Q: What does r²SCAN + T-matrix and Boltzmann transport give for a Zr(C) center in 4H-silicon carbide (4H polytype, C k site, charge state +2, Zr relaxed off-site, free-carrier scattering neglected, defect concentration 1×10²⁰ cm⁻³) (remark: this method missed its lab check on dopants that give free carriers; the defect's scattering is probably a little low)?
A: The lattice thermal conductivity perpendicular to the c axis at 300 K is 113 W m⁻¹ K⁻¹ and the κL ∥ c at 300 K is 109 W m⁻¹ K⁻¹.

Task: estimate the TASK result for defect complex of Al_In and H near the interface of amorphous HfO2 on amorphous In2O3 (3.0 Å into the a-In2O3 from interface 1) (remark: one site in one model; a metastable level in HSE06; the glass itself may hold the carrier; the same calculation in HSE06 missed its lab check).
Answer: Fermi level above the amorphous In2O3 VBM at which charge states +3 and +2 have equal formation energy 1.06 eV

Task: estimate the r²SCAN+rVV10 result for an inhibitor layer of 1,2,4-triazole (bound by triazole → C2H3N3*) on bare W(110) (1.48 nm² cell) (remark: this method missed its lab check on layers' densities and losses; sensitive to the site).
Answer: reaction energy per additional molecule on increasing the coverage from 0 to 0.7 nm⁻² -5.58 eV, reaction energy per additional molecule on increasing the coverage from 0.7 to 1.3 nm⁻² -5.10 eV, reaction energy per additional molecule on increasing the coverage from 1.3 to 2 nm⁻² -4.86 eV, reaction energy per additional molecule on increasing the coverage from 2 to 2.7 nm⁻² -4.28 eV and reaction energy per additional molecule on increasing the coverage from 2.7 to 3.4 nm⁻² -3.01 eV

Task: estimate the r²SCAN with HSE06 band edges result for a Zr(La) center in A-lanthanum oxide (remark: a charge may not be stable; less sure for a partly filled d or f shell; r2SCAN misplaces the host's 4f levels; a lower state may be missing; the host's gap may be too narrow; this method missed its lab check).
Answer: (+/-) level relative to the valence band maximum 4.71 eV and (+/-) level's depth below the conduction band minimum 0.57 eV

Q: What does r²SCAN+rVV10 give for Ti adatom on pristine freestanding monolayer h-BN (at the saddle point for penetration through the sheet)?
A: The E_def of the sheet is 12.40 eV.

Task: estimate the r²SCAN+rVV10 result for the tetragonal P42/nmc phase of ZrO2 with Y (3.12% of cation sites) and Sc (3.12% of cation sites), charge-balanced by vacancies on 1.56% of the O sublattice (relaxed lattice parameters and positions (zero stress), one Zr30YScO63 SQS, no configurational averaging) (remark: not checked against measurements).
Answer: short lattice constant of the pseudocubic cell 5.088 Å, bpc (apc ≤ bpc ≤ cpc) 5.089 Å and length of the longest pseudocubic cell edge 5.184 Å

Q: What does rev-vdW-DF2 give for CH3Cl_ads on molybdenum (110)?
A: The shortest Cl-Mo distance (adsorbate Cl, surface Mo) is 2.58 Å, the max. C-H bond length (adsorbate) is 1.10 Å and the length of the C–Cl bond in the adsorbed state is 1.88 Å.

Task: estimate the RPBE ΔSCF on r²SCAN+rVV10 geometries result for a Cl atom (bonded to Si; one of 2 alike) of intact adsorbed SiH2Cl2 on clean Cu(111) (θ = 1.14 nm⁻²) (remark: not checked against measurements).
Answer: ΔEB(Cl 2p3/2) relative to Si-bonded Cl in SiH2Cl2 gas with the surface's pre-adsorption work function added -2.54 eV

Q: What does r²SCAN with a full core hole give for an O atom (neighbours Zn at 2.07 Å (which has 4 O), In at 2.13 Å (5 O), In at 2.14 Å (5 O), In at 2.14 Å (5 O); 2.26 Å from the defect) at an O vacancy (charge +2; the missing O was bonded to 4 In; nearest metals In at 2.3 Å, In at 2.3 Å, In at 2.3 Å, In at 2.5 Å and In at 3.3 Å) in In-Zn-O in the amorphous phase (In:Zn at. ratio 1:1) (remark: such values missed their lab check; a learned potential made the glass; the structure isn't a minimum in HSE06; includes a lasting rearrangement of the glass)?
A: The O K-edge NEXAFS onset shift referenced to the same atom without the defect is -0.10 eV and the E_centroid(with defect) − E_centroid(without defect) for the same atom's O K-edge absorption is -0.08 eV.

Task: estimate the optB86b-vdW on r²SCAN geometries result for a Ru(i) center in titanium disilicide (Fddd) (remark: not checked against measurements).
Answer: solution energy of Ru relative to bulk Ru 2.37 eV

Task: estimate the PBEsol ΔSCF on r²SCAN+rVV10 geometries result for a C atom (bonded to H, 2 C and Hf; one of 5 alike) of intact adsorbed HfCp(NMe2)3 on adsorbate-free CoSi2(111) cut to expose an intact Si-Co-Si sandwich layer (θ = 0.91 nm⁻²) (remark: its lab check passed, but had no case like this; the hole is probably overscreened in this small cell; a charge-transfer final state, so the main line may lie higher).
Answer: EB(C 1s) (EF = 0, calibrated to one experimental line) 285.22 eV

Q: What does rev-vdW-DF2 give for cleavage of hydrogen from surface-bound CHNH2, with CNH2 and H both staying adsorbed, on RuAl(100) terminated by aluminum (remark: not checked against measurements)?
A: The energy of reaction with all species adsorbed separately is 0.56 eV.

Q: What does rev-vdW-DF2 give for the Ni_Al defect 2.2 Å beneath the Al/Rh-terminated (110) surface of RhAl (remark: this method missed its lab check on pure metals)?
A: The substitution energy E_sub (Ni from FM bulk Ni, Al to bulk Al) is 2.28 eV and the energy of segregation from the corresponding site 4.3 Å deep to this site (negative if favorable) is 0.09 eV.

Task: estimate the DFT (r2SCAN) result for a S(O) center in α-alumina (spin-polarized, total moment 0 μB at charge state +4 and 1 μB at charge state +3) (remark: it has rearranged away from the named sites; one charge is never the lowest (negative U); an unsure charge correction).
Answer: offset ΔQ of the potential energy curve minima for charge states +4 and +3 3.16 amu^½ Å and largest atomic displacement between the +4 and +3 charge states 0.39 Å

Task: estimate the rev-vdW-DF2//r²SCAN+rVV10 result for the reaction Co(tfac)* → Co(tfac)(g) (tfac = trifluoroacetylacetonate) at the added Co atom (originally bonded to 3 Co) on adatom on Co(0001) (surface unit cell of 1.31 nm²) (remark: not checked against measurements).
Answer: E_des of the etch product 3.12 eV

Task: estimate the CCSD(T)//ωB97X-D3(BJ) result for the gas-phase dissociative electron attachment e⁻ + PCl2(SH) → PCl2⁻ + SH (remark: not checked against measurements).
Answer: thermodynamic threshold energy at 0 K 0.97 eV

Task: estimate the DFT (r2SCAN) result for Zn and Nb co-doped wurtzite GaN (8.33% and 4.17% of cation sites, respectively) (unstressed, one Ga42Zn4Nb2N48 SQS, uniform polarity inversion across the flat-layer hexagonal state) (remark: the same calculation in r2SCAN+rVV10 missed its lab check; real films switch at far lower fields).
Answer: ideal coercive field from the steepest point of the switching energy profile, forward 32.5 MV/cm and intrinsic coercive field from the maximum slope of the switching path, backward 33.3 MV/cm

Q: What does transition-state theory on HSE06-D3(BJ)//r²SCAN+rVV10 give for the reaction Hf(NMe2)4 → HfC8H24N4(H)* (in which the surface's O-H bond parts, with what it took from the surface in brackets; Hf(NMe2)4 = tetrakis(dimethylamido)hafnium) at a full inhibitor layer of hexanethiol (bound by HexSH + OH* → C6H13S* + H2O; 4.2 per nm²) on a-HfO2 (6.7 OH/nm²) (1.19 nm² slab cell, gas phase at 10 Pa) (remark: not checked against measurements; one patch of a glass that a learned potential made; other bonds change too; the product can fall back, so it assumes a further step that takes 1 s; with estimated vibrations)?
A: The log10 of the site-normalized net reaction rate in s⁻¹ at 150 °C, with competing channels neglected is -21.9, the log10 of the site-normalized net reaction rate in s⁻¹ at 250 °C, with competing channels neglected is -20.0 and the log10 of the site-normalized net reaction rate in s⁻¹ at 350 °C, with competing channels neglected is -20.1.

Task: estimate the LAK result for the molybdenum boride Mo3B2 (P4/mbm) (structure optimized with r2SCAN).
Answer: vF (Fermi-surface average) 6.17 ×10⁵ m/s

Q: What does ωB97X-D3(BJ) give for the transition state of the gas-phase reaction Si(CH3)3(NHSi(CH3)3) + Si(OH)3(Si(OH)3) → Si(CH3)3(Si(OH)3) + Si(CH3)3(NHSi(OH)3) (singlet path; second reactant: a molecular model of an oxygen vacancy, which is an Si-Si bond; surface modeled: silica)?
A: The absolute value of the imaginary frequency is 62 cm^-1 and the sum of Hirshfeld atomic charges Σq over the fragment from reactant 1 is 0.20 e.

Task: estimate the HSE06 on r²SCAN geometries result for a Zn atom (neighbours O at 1.89, 1.90 and 1.91 Å; nearest metal In at 3.15 Å; 2.27 Å from the defect) at an O vacancy (charge +1; the missing O was bonded to 2 In, 1 Ga and 1 Zn; nearest metals In at 2.1 Å, Zn at 2.3 Å, In at 2.6 Å, In at 3.2 Å and Ga at 3.2 Å) in a-InGaZnO (In:Ga:Zn = 5:1:3) (remark: not checked against measurements; a learned potential made the glass; it may ionize in a larger cell; the isotropic part lacks core polarization; this form is never the stable one in HSE06).
Answer: Fermi contact term a_iso for ⁶⁷Zn 27.5 MHz, principal ⁶⁷Zn HFCC (smallest in magnitude) 23.8 MHz, intermediate-magnitude ⁶⁷Zn A-tensor principal component 24.4 MHz and principal value of A(⁶⁷Zn) with the largest magnitude 34.2 MHz

Q: What does PBEsol ΔSCF on HSE06+D3(BJ) geometries give for an S atom (bonded to 1 O at 1.57 Å and 3 Mo at 2.36 to 2.38 Å; 1.6 Å from the defect's centre; 1.2 Å into the monolayer MoS2 from the interface) at an O dangling bond (backed by one Si) (charge +1; 0.3 Å into the amorphous SiO2 from the interface) in a stack of monolayer MoS2 capped with amorphous SiO2 (remark: atoms' shifts narrowly missed their lab check; one small model of the interface; atoms move off their sites)?
A: The XPS binding-energy shift of S 2p from the same atom's defect-free value is 2.99 eV, the initial-state component of the S 2p CLS vs. the same atom in the defect-free cell is 2.88 eV and the final-state (screening) contribution to the S 2p binding energy shift relative to the same atom in the defect-free structure is 0.11 eV.

Q: What does r²SCAN+rVV10 give for anatase TiO2 with 1 Ga for Ti and 1 Ta for Ti in 16 formula units (lowest arrangement found, stress-free, space group Pmm2, the ideal anatase cell's axes a ≤ b) (remark: not checked against measurements; includes local shifts around the defects)?
A: The avg. Ti polar shift ∥ a is 0.000 Å, the avg. Ti polar shift ∥ b is 0.000 Å, the average c-axis polar displacement of titanium atoms is 0.002 Å and the point-charge polarization with formal ionic charges is 0.4 μC/cm2.

Task: estimate the HSE06 on r²SCAN+rVV10 geometries result for a parallel bilayer of MoSe2 in AbA BcB stacking (under a vertical pressure of 4 GPa, sites lettered from the bottom, anions in capitals) (remark: not checked against measurements).
Answer: K-point splitting of the top two valence bands 108 meV and ⟨φ⟩_top − ⟨φ⟩_bottom (layer averages of the electrostatic potential at the atoms) -90.5 mV

Q: What does r²SCAN on r²SCAN+rVV10 geometries give for a complex of substitutional iron on the titanium site and one oxygen vacancy at a (100) 180° domain wall in tetragonal PbTiO3 (a and b held at SrTiO3 values, defect charge +1, coordinates (0.5, 0.5, 0.5) and (0.5, 0.5, 0) referred to the paraelectric parent cell, one complex in 65 Å² of wall, propagation under a planar-wall constraint) (remark: not checked against measurements; the defect partly reverses its neighbours; uncorrected for its images' field, which can attract the wall)?
A: The domain-wall step barrier through the defect, easier direction is 0.199 eV, the Ea for the wall step through the defect, harder direction is 0.200 eV, the Ea for domain-wall motion past the defect (overall, easy direction) is 0.514 eV and the overall energy barrier for the domain wall to pass the defect, harder direction is 0.624 eV.

Task: estimate the optB86b-vdW on r²SCAN geometries result for vacancy-mediated migration of Ga in nickel monosilicide (Pnma) (Si sublattice, paired with V_Si, lattice parameters b < a < c) (remark: the same calculation in r2SCAN missed its lab check; an upper bound).
Answer: Q at fixed vacancy concentration 1.54 eV

Q: What does PBEsol ΔSCF on HSE06 geometries give for a Si atom (bonded to 4 O at 1.58 to 1.76 Å; 3.0 Å from the defect's centre; 5.4 Å into the amorphous SiO2 from the interface) at an O vacancy (charge +2; 3.0 Å into the amorphous SiO2 from the interface) in a stack of amorphous SiO2 on amorphous InGaZnO4 (remark: atoms' shifts narrowly missed their lab check; one small model of the interface; includes a wider rearrangement of the stack; atoms move off their sites; the frozen core made Si's shifts 12% too large in test molecules)?
A: The Si 2p final-state shift, referenced to the mean peak position in the interior of the pristine amorphous SiO2 is -0.13 eV.

Task: estimate the hybrid DFT (HSE06) result for a Ga dangling bond (backed by three As) with added F near the interface of Al2O3 on In0.5Ga0.5As(110) (1.1 Å into the In0.5Ga0.5As from interface 1, the upper (110) face of In0.5Ga0.5As against Al2O3) (remark: one site in one model; the site was built around H, so may be tight; a lower structure may be missing; the passivant also bonds to other atoms; not checked against measurements).
Answer: defect passivation energy with a reservoir of F2 molecules and a mid-gap Fermi level in In0.5Ga0.5As (negative for an exothermic reaction) -4.29 eV and passivation reaction energy (negative if exothermic) from HF, releasing 1/2 H2 (Fermi level at mid-gap of In0.5Ga0.5As) -1.38 eV

Q: What does RPBE on rescaled PBEsol geometries give for a (01-19)-oriented surface of titanium (P6_3/mmc) (miscut from (0001), without reconstruction) (remark: not checked against measurements)?
A: The work function Φ is 3.86 eV.
Experimentally, Ti (hcp, P63/mmc) has a work function of 4.33 eV.

Q: What does DFT (PBEsol) give for In-substituted wurtzite AlN (33.3% cation-site substitution) ((0001) film, +2% epitaxial strain, one Al32In16N48 SQS supercell) (remark: not checked against measurements)?
A: The static dielectric constant in the c-plane, strain-clamped is 10.18 and the εzz (static, z ∥ c) at constant strain is 11.70.

Q: What does HSE06 on r²SCAN geometries (VASP) give for substitutional Te on the Sb sublattice at an anti-phase boundary on (110) in gallium antimonide (F-43m) (charge state +1) (remark: not checked against measurements)?
A: The ΔE_seg (site adjacent to the fault plane, nearest position, negative = segregation favored) is 0.235 eV and the E_seg at the most stable site near the fault, negative for binding is -0.026 eV.

Task: estimate the ωB97X-D3(BJ) result for gaseous SiCpMe (name: (cyclopentadienyl)(methyl)silicon).
Answer: ZPE correction 3.282 eV